Computed values

| compound | functional | remark | result |
|---|---|---|---|
| amorphous Ga79Ge21 oxide | r²SCAN | a learned potential made the glass | dielectric constant κ (static) 11.092 |
| amorphous B61C21N18 at 2.033 g/cm³ | r2SCAN+rVV10 | a learned potential made the glass | amorphous limit of thermal conductivity (Cahill–Pohl) at room temperature 1.7 W m-1 K-1; high-temperature k$_{min}$ from the Cahill model 2.9 W m-1 K-1; longitudinal speed of sound 11.0 km/s; shear-wave velocity V$_{S}$ 6.36 km/s |
| a-Al$_{0.69}$Y$_{0.31}$O$_{1.5}$ | r2SCAN+rVV10 | a learned potential made the glass | harmonic lattice specific heat C$_{V}$ at 100 K 0.213 J/(g K); harmonic lattice specific heat C$_{V}$ at 150 K 0.345 J/(g K); harmonic lattice specific heat C$_{V}$ at 200 K 0.457 J/(g K); harmonic lattice specific heat C$_{V}$ at 250 K 0.545 J/(g K); harmonic lattice specific heat C$_{V}$ at room temperature 0.614 J/(g K); harmonic lattice specific heat C$_{V}$ at 400 K 0.707 J/(g K) |
| amorphous Hf60Al20Zr14Si6 oxynitride with 49% N | r2SCAN+rVV10 | a learned potential made the glass | dens. 7.94 g/cc |